DFT results

| crystal | space group | theory | result |
|---|---|---|---|
| SbTeAt | No. 12 | r²SCAN+rVV10 shifted to the HSE06 gap | computed absorption onset relative to the band gap 0.28 eV; optical absorption edge at 10 μm⁻¹ (direct transitions only) 1.64 eV; α_dir(589 nm) 28 per μm; ideal solar cell efficiency η (thickness L = 0.5 μm, direct absorption) 24.8 % |
| La4Rh2Au5 | No. 10 | r2SCAN | cell volume per atom 24.3 Å³/atom |